Within PBEsol, the band of the rock of NH2 bonded to Si (one mode per cell) at the reacting site before the step N-HfCl2(NH2)* + NH3 → N-HfCl(NH2)2* + HCl (earlier: HfCl4 binds at N-H and loses Cl as HCl, then NH3 replaces the grafted group's Cl with NH2, releasing HCl) on β-Si3N4(0001) with 6.0 NH2/nm² and 6.0 NH/nm² (A_cell = 1.5 nm²) (remark: not checked against measurements; less sure, as it couples to atoms that were held; rough, from few k-points) is found to have a per-cell infrared absorption intensity summed over x and y in the surface plane of 98 km/mol.
the reactant complex of the gas-phase ligand exchange Pt(CH3)2(cod) + Al(N(CH3)2)3 → Pt(N(CH3)2)(CH3)(cod) + Al(N(CH3)2)2(CH3) (singlet; cod: 1,5-cyclooctadiene) was studied in PW6B95-D3(BJ)//ωB97X-D3(BJ) (remark: not checked against measurements), where its enthalpy relative to the separated reactants at 298 K equals -40.4 kJ mol⁻¹.
Within r2SCAN with a full core hole, an O atom (neighbours Ga at 1.87 Å (which has 5 O), Ga at 2.10 Å (5 O), In at 2.18 Å (6 O)) in amorphous 1:4:1 indium-gallium-zinc oxide (non-defective cell, melt-quench realization 5, spectrum broadened by 1 eV, photon energies calibrated using the experimental ZnO peak) (remark: not checked against measurements; a learned potential made the glass) is found to have a σ_peak (O K-edge absorption, 1st of 3 peaks) of 0.99 Mb, an absolute height of the 2nd of 3 peaks in the oxygen K-edge absorption spectrum of 0.81 Mb and a peak absorption cross section σ_peak at the oxygen K edge (3rd peak out of 3) of 0.98 Mb.
Within ωB97M-V/SMD//B3LYP-D4, the In(OH)2(H2O)-OIn(OH)2(H2O) + HF2⁻ + NH4⁺ reaction (aqueous, In-O cleavage, In2O3 cluster model) (reactants plus 3 explicit H2O, preformed etchant complex conc. 1 M, incoming group attaches to the metal first) (remark: this method missed its lab check; the metal has fewer neighbors than in many solids, so may react far more easily than its film; the metal may hold too few waters; ωB97M-V's barriers on metals are below measured ones; forms with a further bridge, which can be much lower, were left out) is found to have a ΔG‡ at 25 °C (maximum rise in G from the reactants or any prior on- or off-path minimum) of 62.7 kJ mol⁻¹ and a per-bond log10 TST rate (rate in s⁻¹) for 1 M preassociated etchant at T = 25 °C of 1.8.
An In atom (bonded to 5 O; to 6 O without the defect; 3.90 Å from the defect) at interstitial H (charge -1; as a hydroxyl; nearest metals In at 2.5 Å, In at 2.7 Å, In at 2.8 Å, Ga at 2.8 Å and Ga at 2.9 Å) in amorphous 10:1:1 indium-gallium-zinc oxide was studied in LAK on r2SCAN geometries (remark: such values missed their lab check, which had only other elements; a learned potential made the glass; it may ionize in a larger cell; metals trap two of the electrons, and in HSE06 such forms are almost never as stable as charge +1), where its C_Q(¹¹⁵In) equals -303 MHz.
Within r2SCAN, cubic SrTiO3 (Pm-3m) doped with F on 1.23% of the O sites (6.2×10²⁰ cm⁻³) (periodic arrangement of neutral dopant atoms, cell size and shape as in the undoped r2SCAN bulk) (remark: the same calculation in HSE06 missed its lab check; forms that distort the whole host were lower) is found to have a change in optical m* on switching on spin-orbit coupling for the pristine host in the rigid-band approximation (RBA) at the same n-type carrier density of 2 %.
gaseous Cu(nacnac)(CNMe) (name: (N,N'-dimethyl-2,4-pentanediiminato)(methyl isocyanide)copper) was studied in G0W0@ωB97X-D3(BJ)//ωB97X-D3(BJ) (remark: not checked against measurements), where its binding energy of occupied level 25, counted from the highest, with levels of like energy grouped equals 17.6 eV, its binding energy of occupied level 26, counted from the highest, with levels of like energy grouped equals 18.9 eV, its binding energy of occupied level 27, counted from the highest, with levels of like energy grouped equals 20.4 eV, its binding energy of occupied level 28, counted from the highest, with levels of like energy grouped equals 21.4 eV, its binding energy of occupied level 29, counted from the highest, with levels of like energy grouped equals 21.9 eV and its binding energy of occupied level 30, counted from the highest, with levels of like energy grouped equals 23.0 eV.
Within r2SCAN+rVV10, a threefold-coordinated N with a dangling bond (bonded to two Ga and one Al) near SiO2/Al0.25Ga0.75N interfaces on polar Al0.25Ga0.75N faces (0.8 Å into the Al0.25Ga0.75N from interface 2, the N face, (000-1), of Al0.25Ga0.75N against SiO2, total charge 0, reaction: N-H + H′2 → N-H′ + HH′) (remark: one path at one site in one model; not checked against measurements) is found to have an energy of the initial state with respect to a lone neutral passivated site and a free H2 molecule of -0.12 eV, a transition-state energy relative to the isolated neutral passivated site and gas-phase H2 of 2.03 eV and a final-state energy relative to the isolated neutral passivated site and gas-phase H2 of -0.12 eV.
Within r2SCAN+rVV10, the reaction O-H* + Ti(NEtMe)4 → O-Ti(NEtMe)3* + HNEtMe (first ligand exchange) on hydroxylated (001) surface of anatase TiO2, bearing 4.7 terminal OH groups per square nanometre (lateral cell area of 1.28 nm²) is found to have a zero-point vibrational energy (ZPVE) correction to the reaction energy between separated reactants and separated products of 0.06 eV.
LaLuO3 perovskite (orthorhombic Pnma film, (110) epitaxy, isotropic in-plane strain -2%, pseudocubic axes b ≥ a) was studied in LDA (remark: not checked against measurements), where its cell length a equals 4.119 angstrom, its lattice parameter b equals 4.119 angstrom, its unit-cell dimension c equals 4.022 angstrom, its formula-unit volume equals 68.16 Å^3, its mean octahedron–anion–octahedron bond angle equals 142.4 degrees and its max. cell-angle deviation from 90° equals 2.6 degrees.
Within r2SCAN, brittle cleavage parallel to the (110) crystallographic plane of orthorhombic disilicon dinitride oxide [Cmc2_1] (Si2N2O-type (a > b > c), N termination on both surfaces, cleavage between atomic layers 1.47 Å apart) (remark: on a k-mesh that may miss the band edges) is found to have a calculated Eg (rigid opening δ = 1.4 Å) of 2.13 eV, a calculated Eg (rigid opening δ = 1.9 Å) of 1.54 eV, a calculated Eg (rigid opening δ = 2.6 Å) of 1.22 eV and a calculated Eg (rigid opening δ = 3.6 Å) of 1.14 eV.
The band of the O-H stretch of hydrogen-bonded OH bonded to two Hf (2 modes per cell) at the reacting site before the step O-H* + MoF6 → O-MoF5* + HF on hydroxyl-terminated monoclinic HfO2(-111) with 2.3 terminal and 2.3 bridged OH per nm² (A_cell = 1.3 nm²) was studied in PBEsol (remark: such values missed their lab check in r2SCAN+rVV10; other bonds also changed, which the equation doesn't show), where its intensity-weighted average harmonic wavenumber equals 2686 cm-1.
Within PBEsol on HSE06 geometries, Si on Al's site next to Ti on Al's site in wurtzite AlN [P63mc] (charge +1, spin 1/2, about C1 symmetry, nucleus: Ti with 4 N at 1.95 to 2.06 Å, part of the defect and with the most spin) (remark: transition-metal guests' couplings missed their lab check; the orbital term is left out, and may be large) is found to have an axial component of the ⁴⁷Ti hyperfine tensor, (A∥ − a_iso)/2 of 13.5 MHz.
rock salt Al0.75Sc0.25N with Zn on 4.17% of the cation sites and Zr on 4.17% of the cation sites (stress-free, one quasi-random Al32Sc12Zr2Zn2N48 cell) was studied in LDA (remark: the same calculation in r2SCAN+rVV10 missed its lab check), where its energy relative to the wurtzite-type (B4) structure equals 57.1 meV per formula unit.
Within rev-vdW-DF2//r2SCAN+rVV10, the reaction Fe* + 3 F* + Hacac(g) → Fe vacancy + FeF2(acac)(g) + HF(g) at a top Fe atom (originally bonded to 5 F) on FeF3(01-12) at its fivefold site (A = 1.33 nm² per surface cell) (remark: r2SCAN+rVV10 missed its lab check on which materials etch) is found to have a net reaction energy per atom removed of 3.01 eV.
Within HSE06 ΔSCF on r2SCAN geometries, a Zn atom (neighbours O at 1.89, 2.04 and 2.06 Å; H at 1.66 Å; nearest metal Zn at 2.68 Å; 1.66 Å from the defect) at an O vacancy holding one H (charge +1; as H on metal; the missing O was bonded to 4 Zn; nearest metals Zn at 2.0 Å, Zn at 2.0 Å, Zn at 2.9 Å, Zn at 2.9 Å and Zn at 3.3 Å) in amorphous 1:3:6 indium-gallium-zinc oxide (remark: not checked against measurements; a learned potential made the glass; without the cell's charged background, about 0.2 eV higher per unit of positive charge) is found to have a Zn 2p core-level shift (CLS) from the mean Zn binding energy in the pristine film of 0.69 eV.
Within rev-vdW-DF2, CH3OH(ads) → CH2OH(ads) + H(ads) on Ir(211) at a CH2CHCH2 precoverage of 1.8 nm⁻² (lateral cell area: 1.09 nm²) (remark: not checked against measurements) is found to have a reaction energy relative to isolated adsorbed species, without coadsorbate interactions of -0.78 eV.
The recoil ejection of WF from the surface of clean W(110) surface after addition of 3.5 F/nm² (kick along the outward normal to the group WF as a whole with ligands that it shared with its neighbours, which has 10 W-W and 1 F-W bonds to the surface and whose W lies 1.57 Å below the highest atom, 0.85 nm² cell at 0 K) was studied in r2SCAN (remark: this method missed its lab check on differences between elements' cohesive energies), where its energy required to fully detach neutral WF without re-optimisation of either fragment equals 10.57 eV.
Within DD-r2SCAN, Al on Ga's site next to Fe on Ga's site in wurtzite GaN [P63mc] (net spin 5 μB at charge 0 and 4 μB at charge -1) is found to have a (0/1-) charge transition level above the VBM of 3.04 eV and a (0/1-) charge transition level below the CBM of 0.65 eV.
F on O's site in amorphous Ga-Zn oxide (Ga:Zn = 2:1) (at an O site originally bonded to Ga at 1.86 Å, Ga at 1.92 Å, Ga at 2.02 Å) was studied in DD-PBE0 (remark: a learned potential made the glass; not checked against measurements; one site in one model), where its Fermi level, counted upwards from the conduction band minimum, at which the ion takes two electrons and parts into a neutral O vacancy and a distant ion (charge +1) equals -0.20 eV.
atomic H on the (110) facet of CoAl terminated by both Al and Co, precovered with 13.2 Al per square nanometre (lateral cell area: 0.91 nm²) was studied in rev-vdW-DF2 (remark: this method missed its lab check on clean surfaces; the surface itself rearranges), where its E_form (ref. H2(g)) equals -0.42 eV and its E_ads − E_ads(clean surface), positive if weaker equals 0.32 eV.
the gas-phase oxidative addition Co(CO)3 + Cl2 → CoCl2(CO)3 was studied in ωB97M-V//ωB97X-D3(BJ) (remark: this method missed its lab check on transition metals' reaction enthalpies; the path may end in a higher isomer of the product), where its ΔHr(T = 298 K) equals -299.4 kJ mol⁻¹, its free enthalpy of reaction ΔrG at 100 °C and 1 bar equals -248.8 kJ mol⁻¹, its free enthalpy of reaction ΔrG at 200 °C and 1 bar equals -234.7 kJ mol⁻¹, its free enthalpy of reaction ΔrG at 300 °C and 1 bar equals -220.7 kJ mol⁻¹ and its free enthalpy of reaction ΔrG at 400 °C and 1 bar equals -206.8 kJ mol⁻¹.
W_i in amorphous GeSe (charge q = +3, EF − E_VBM = Eg/2, mean of the per-cell minimum-energy sites) was studied in DD-PBE0 on r2SCAN geometries (remark: not checked against measurements; a learned potential made the glass), where its dissolution energy with respect to a free W atom equals -6.23 eV.
An O atom (bonded to 1 Ga and 2 Zn; 2.83 Å from the defect) at an O vacancy holding one H (charge -1; as H on metal; the missing O was bonded to 4 Zn; nearest metals Zn at 1.9 Å, Zn at 2.0 Å, Zn at 2.1 Å, Zn at 2.2 Å and Zn at 3.4 Å) in amorphous Ga-Zn oxide (Ga:Zn = 1:5) was studied in r2SCAN (remark: such values missed their lab check; a learned potential made the glass; it may ionize in a larger cell; metals trap two of the electrons, and in HSE06 such forms are almost never as stable as charge +1), where its ¹⁷O C_Q equals 4.50 MHz and its ηQ equals 0.82.